Calculated properties

compound, space group, method, calculated least direct gap by G0W0 with spin-orbit coupling [eV], calculated excess of the least direct gap over the band gap by G0W0 with spin-orbit coupling [eV]
Co2Al4O9, C2/m, G0W0@r2SCAN, 3.33, 0.06
MoSiP4, R3m, G0W0@r2SCAN (with r2SCAN's spin-orbit coupling added), 0.73, 0.14
Th(TeO3)2, P21/c, G0W0@r2SCAN (with r2SCAN's spin-orbit coupling added), 5.30, 0.12
Si4B3O11N, P-6, G0W0@r2SCAN, 7.37, 0.00
Zn3BeS4, P-43m, G0W0@r2SCAN (with r2SCAN's spin-orbit coupling added), 4.41, 0.00
SiBO2N, Ima2, G0W0@r2SCAN, 7.82, 0.41
BeTe, P63mc, G0W0@r2SCAN (with r2SCAN's spin-orbit coupling added), 3.92, 0.82
Zn2SeS, R3m, G0W0@r2SCAN (with r2SCAN's spin-orbit coupling added), 2.89, 0.00
ZnAlBiTe, P3m1, G0W0@r2SCAN (with r2SCAN's spin-orbit coupling added), 0.66, 0.00
GeNb9O9Cl20F, Cm, G0W0@r2SCAN (with r2SCAN's spin-orbit coupling added), 2.42, 0.01
Sr3CaB8O16, P2, G0W0@r2SCAN (with r2SCAN's spin-orbit coupling added), 8.40, 0.17
ZnSbAsO6, P42nm, G0W0@r2SCAN (with r2SCAN's spin-orbit coupling added), 2.94, 0.00
GaGeSiP, R3m, G0W0@r2SCAN (with r2SCAN's spin-orbit coupling added), 1.84, 0.47
zinc-blende BeSe, -, G0W0@r2SCAN (with r2SCAN's spin-orbit coupling added), 5.99, 1.87
NbOI2, C2, G0W0@r2SCAN (with r2SCAN's spin-orbit coupling added), 1.83, 0.08
WSbI, P63mc, G0W0@r2SCAN (with r2SCAN's spin-orbit coupling added), 1.22, 0.41
Na2SeO4, Cmcm, G0W0@r2SCAN (with r2SCAN's spin-orbit coupling added), 7.61, 0.15
MgBeSi2As4, I-4, G0W0@r2SCAN (with r2SCAN's spin-orbit coupling added), 1.98, 0.00
CaAl2O4, P21/m, G0W0@r2SCAN, 7.84, 0.09
AlP, P42/mnm, G0W0@r2SCAN, 2.96, 0.07
Cs3AgAl4O8, Cmcm, G0W0@r2SCAN (with r2SCAN's spin-orbit coupling added), 4.54, 0.01
SiO2, P212121, G0W0@r2SCAN, 9.60, 0.00
Cd2GeSiAs2P2, P1, G0W0@r2SCAN (with r2SCAN's spin-orbit coupling added), 1.54, 0.00
RbSbSiO5, Pna21, G0W0@r2SCAN (with r2SCAN's spin-orbit coupling added), 6.18, 0.02
LaSbS4, Pc, G0W0@r2SCAN (with r2SCAN's spin-orbit coupling added), 1.06, 0.58
ZnAu2O4, I41/amd, G0W0@r2SCAN (with r2SCAN's spin-orbit coupling added), 3.14, 0.50
t-ZrO2, -, G0W0@r2SCAN (with r2SCAN's spin-orbit coupling added), 6.14, 0.08
Ge2ON2, Cmc21, G0W0@r2SCAN (with r2SCAN's spin-orbit coupling added), 5.17, 0.10
PbSn3O8, P2/m, G0W0@r2SCAN (with r2SCAN's spin-orbit coupling added), 2.22, 0.00
Tl2Sb2O(PO4)2, P21212, G0W0@r2SCAN (with r2SCAN's spin-orbit coupling added), 4.89, 0.05
BePt3S4, P42/mmc, G0W0@r2SCAN (with r2SCAN's spin-orbit coupling added), 1.80, 0.00
BaY6Si3B6O24F2, P3m1, G0W0@r2SCAN (with r2SCAN's spin-orbit coupling added), 8.18, 0.03